DFT results

Calculations on Au$_{2}$Ge$_{2}$Sr$_{5}$ (Cmce, #64) with r2SCAN yield a computed band gap E$_{g}$ of 0.00 eV. Calculations on AgB$_{4}$FO$_{6}$ (C2, #5) with HSE06 yield a computed band gap E$_{g}$ of 5.51 eV. Calculations on ordered LaPdAs$_{0.5}$P$_{0.5}$ (P$\bar{6}$m2, #187) with HSE06 yield a computed band gap E$_{g}$ of 0.00 eV. With r2SCAN+rVV10, we obtain for BiF$_{6}$NO$_{2}$ (Cmmm, #65) a computed band gap E$_{g}$ of 3.60 eV. With HSE06, we obtain for FGaO (P4$_{1}$2$_{1}$2, #92) a computed band gap E$_{g}$ of 5.07 eV. Calculations on C$_{4}$H$_{12}$Cl$_{4}$S$_{2}$Zr (Cc, #9) with HSE06 yield a computed band gap E$_{g}$ of 4.33 eV. Calculations on Ga$_{2}$Ni$_{3}$Pt$_{3}$ (Pmmm, #47) with r2SCAN yield a computed band gap E$_{g}$ of 0.00 eV. With HSE06, we obtain for AgCd2InS4 (Cm) a computed band gap E$_{g}$ of 1.26 eV. With HSE06, we obtain for Rb₂LiSrCl₅ (Cmc2₁) a computed band gap E$_{g}$ of 6.48 eV. With HSE06, we obtain for BiO$_{12}$Pa$_{3}$Tl$_{4}$ (Im$\bar{3}$m, #229) a computed band gap E$_{g}$ of 1.79 eV. With HSE06, we obtain for Bi$_{2}$CsCuS$_{4}$ (Cmc2$_{1}$, #36) a computed band gap E$_{g}$ of 1.27 eV. Calculations on Ba$_{5}$Br$_{5}$Ir (C2/m, #12) with HSE06 yield a computed band gap E$_{g}$ of 0.52 eV. With HSE06, we obtain for As$_{2}$Cs$_{2}$Ga$_{2}$O$_{7}$ (Imm2, #44) a computed band gap E$_{g}$ of 4.91 eV. With HSE06, we obtain for C$_{2}$H$_{8}$ONI (P$\bar{1}$, #2) a computed band gap E$_{g}$ of 5.31 eV. Calculations on Na2ZrBr6 (R-3) with r2SCAN+rVV10 yield a computed band gap E$_{g}$ of 3.11 eV. With HSE06, we obtain for CrNb$_{2}$Te$_{6}$ (P$\bar{1}$, #2) a computed band gap E$_{g}$ of 0.00 eV.